Calculated properties

wurtzite Al0.67Sc0.33N containing 8.33 at.% gallium relative to total cations, film orientation (0001), +2% biaxial strain, single quasi-random Al28Sc16Ga4N48 supercell, lowest unconstrained path located for switching 48 formula units
functional: HSE06 on r²SCAN+rVV10 geometries
calculated E_gap (at the transition state): 3.7 eV

orthorhombic Ca2TiO4 (space group Pbca)
functional: DD-PBE0 on r²SCAN+rVV10 geometries
calculated E_gap: 4.3 eV

polar orthorhombic (Pca21) Hf0.5Zr0.5O2 with Ce on 6.25% of the cation sites, (111) film at 0% biaxial strain, one quasi-random Hf15Zr15Ce2O64 cell
functional: HSE06 on r²SCAN+rVV10 geometries
remark: not checked against measurements
calculated E_gap (counting any defect levels): 4.0 eV

Pca2_1 ZrO2:(Y,Ga) with 3.12% Y and 3.12% Ga on the cation sublattice and 1.56% charge-compensating V_O on the O sublattice, zero pressure, single Zr30YGaO63 SQS realization, uniform (no nucleation or domain walls) switching through the tetragonal phase
functional: HSE06 on r²SCAN+rVV10 geometries
calculated E_gap (at the transition state): 5.3 eV

monoclinic (P21/c) Hf0.5Zr0.5O2 with Y on 3.12% of the cation sites, Sc on 3.12% of the cation sites and compensating vacancies on 1.56% of the O sites, stress-free, one quasi-random Hf15Zr15YScO63 cell
functional: HSE06 on r²SCAN+rVV10 geometries
remark: not checked against measurements
calculated E_gap (counting any defect levels): 5.2 eV

Si-doped polar orthorhombic HfO2 (Pca2₁) with Si on 3.12% of cation sites, relaxed lattice parameters and positions (zero stress), one Hf31SiO64 SQS, no configurational averaging
functional: hybrid DFT (HSE06)
remark: not checked against measurements
calculated E_gap (counting any defect levels): 6.1 eV

rock-salt MgO with 2 Be for Mg in 16 formula units, one quasi-random cell, (001) film at 0% biaxial strain, space group Cm
functional: DFT (PBEsol)
remark: not checked against measurements
calculated E_gap: 4.5 eV

HfO2 in the polar orthorhombic Pca2_1 phase, (011) film at +2% in-plane biaxial strain, single-domain switching, cross-plane oxygen motion through Pbcm
functional: HSE06 on r²SCAN+rVV10 geometries
calculated E_gap (at the transition state): 5.9 eV